Computed values

## kotulskite (PdTe) (space group P63/mmc)
r2SCAN+rVV10 results
net magnetization: 0.00 Bohr magnetons per atom

## Bi$_{2}$O$_{2}$(SO$_{4}$) (space group No. 15), (3 1 0)-oriented surface
r²SCAN results
surface energy per unit area: 0.50 J m⁻²